Simulation summary

Calculations on a sheet of HfSnSe2Te2 (-1% biaxial strain in its plane) with MACE-MPA-0 (machine-learned potential) yield an energy relative to the unstrained cell of 1.795 meV/atom and a mean in-plane stress, positive in tension of -0.631 N/m.